C2H4⁺ + SnCl2 + 2e⁻ fragmentation channel of gas-phase SnCl2(C2H4) under electron impact by PBE0-D3(BJ)//ωB97X-D3(BJ) (remark: not checked against measurements) => thermochemical threshold energy at 0 K 10.59 eV
gas-phase dissociative ionization e⁻ + SbH2Me → SbH2 + CH3⁺ + 2 e⁻ by CCSD(T)//ωB97X-D3(BJ) (remark: not checked against measurements) => thermochemical threshold energy at 0 K 12.16 eV
gas-phase ion-pair dissociation e⁻ + TeI4 → TeI3⁺ + I⁻ + e⁻ by r²SCAN-D4//ωB97X-D3(BJ) (remark: not checked against measurements) => thermochemical threshold energy at 0 K 5.47 eV
dissociative electron ionisation of an isolated In(SiCl3)Cl2 molecule into InCl2⁺, neutral SiCl3 and 2 outgoing electrons by r²SCAN-D4//ωB97X-D3(BJ) (remark: not checked against measurements) => thermochemical threshold energy at 0 K 10.52 eV
the gas-phase ion-pair formation e⁻ + MoOCl(NH2) → MoCl(NH2)⁺ + O⁻ + e⁻ by ωB97M-V//ωB97X-D3(BJ) (remark: not checked against measurements; a ground state's spin is unsure) => thermochemical threshold energy at 0 K 12.62 eV
gas-phase ion-pair formation e⁻ + GaMe(hfac) → GaMe⁺ + hfac⁻ + e⁻, hfac: hexafluoroacetylacetonato by PBE0-D3(BJ)//ωB97X-D3(BJ) (remark: not checked against measurements) => thermochemical threshold energy at 0 K 7.13 eV
dissociative electron capture by CH2SH in the gas phase giving CH2 + SH⁻, parent molecule: sulfanylmethyl radical by r²SCAN-D4//ωB97X-D3(BJ) (remark: not checked against measurements) => thermochemical threshold energy at 0 K 1.54 eV
gas-phase dissociative electron attachment e⁻ + AsHPh → AsH + Ph⁻ by CCSD(T)//ωB97X-D3(BJ) (remark: not checked against measurements) => thermochemical threshold energy at 0 K 1.93 eV
dissociative electron ionisation of an isolated Ni(CO)(N2) molecule into Ni(CO)⁺, neutral N2 and 2 outgoing electrons by B2GP-PLYP-D3(BJ)//ωB97X-D3(BJ) (remark: not checked against measurements) => thermochemical threshold energy at 0 K 9.96 eV
dissociative electron ionisation of isolated Lu(OH) (products: Lu⁺, OH, 2 e⁻) by ωB97M-V//ωB97X-D3(BJ) (remark: not checked against measurements) => thermochemical threshold energy at 0 K 11.27 eV
gas-phase electron-impact dissociative ionization GaClBr + e⁻ → Br⁺ + GaCl + 2e⁻ by r²SCAN-D4//ωB97X-D3(BJ) (remark: not checked against measurements) => thermochemical threshold energy at 0 K 13.55 eV
gas-phase ion-pair formation e⁻ + Nb(NtBu)(OH)2 → Nb(OH)2⁻ + NtBu⁺ (rearranged) + e⁻ by B2GP-PLYP-D3(BJ)//ωB97X-D3(BJ) (remark: not checked against measurements; spin-contaminated) => thermochemical threshold energy at 0 K 11.11 eV